* Rh2Co5 (No. 166), iridium-on-cobalt substitution (site 1 of 3), 20% Ir-doped: GGA-PBEsol density of states within about 0.4 eV of the Fermi energy 1.276 states/eV per atom, spin polarization around the Fermi energy -25.69 %, total spin magnetic moment of the cell 7.373 μ_B, largest single-site spin moment (m_max) 1.811 μ_B
* LaYCu2 (No. 123), neutral lanthanum vacancy, 32-atom simulation cell: GGA-PBEsol density of states within about 0.4 eV of the Fermi energy 0.833 states/eV per atom
* HfZrNb2Sn2 (I4mm), Sb substituting for Sn (next to 4 Hf, 4 Nb and 1 Zr), 1 in 10: optB88-vdW density of states within about 0.4 eV of the Fermi energy 0.560 states/eV per atom
* Ti2SiAs3 (No. 115), neutral silicon vacancy, 24-atom simulation cell: r2SCAN-L density of states within about 0.4 eV of the Fermi energy 0.363 states/eV per atom